compound  case  method  remark  stable charge state for all Fermi levels in the gap [e]
GaAs (gallium arsenide)  Be–Si defect pair (Be_Ga–Si_Ga)  HSE06  shallow levels aren't counted  0